## MoCaS₂Cl (I-4m2, tetragonal), +3% axial strain along [100] at fixed cross-section
PET-OMAD-S (machine-learned potential) results
energy relative to the unstrained cell: 5.426 meV/atom
uniaxial stress, positive in tension: 2.493 GPa

## FeRuAl₂O₆ (R3, rhombohedral), (0001) in-plane biaxial strain of +2.25%
PBEsol results
remark: doubtful
calculated band gap: 0.00 eV

## BiSbSe3, sheet
PBE results
mean distance to the nearest neighbour: 2.884 Å
height between the outermost atoms: 6.975 Å
lattice constant a: 4.124 Å
mean distance from the Se site to its first shell of neighbours: 2.955 Å

## GeSiAs2Cl2 (C2), +1.5% biaxial strain in the (001) plane
HSE06@PBE results
calculated band gap: 1.48 eV